Calculated properties

vdW-DF-cx run on boron nitride (BN) (space group R3m, #160) finished: formation enthalpy = -1.35 eV atom⁻¹ [experimental value: BN (phase not stated): formation enthalpy -254.1 kJ/mol (298 K)]
r2SCAN+U run on Fe₂Cr₃O₈ (space group P4₃32, #212) finished: formation enthalpy = -2.01 eV atom⁻¹
r²SCAN run on La₃ScO₆ (space group R3, #146) finished: formation enthalpy = -3.65 eV atom⁻¹
r2SCAN+U run on Fe₉NbO₁₆ (space group P3m1, #156) finished: formation enthalpy = -1.83 eV atom⁻¹
BEEF-vdW run on antiperovskite La₃SnC finished: formation enthalpy = -0.49 eV atom⁻¹
HSE run on marcasite-type ruthenium diphosphide (space group Pnnm, #58) finished: formation enthalpy = -0.83 eV atom⁻¹
r²SCAN run on PrNiO₃ (space group Pnma, #62) finished: formation enthalpy = -2.43 eV atom⁻¹
r²SCAN run on Fe₃Mo₅N₈ (space group R3m, #160) finished: formation enthalpy = -0.37 eV atom⁻¹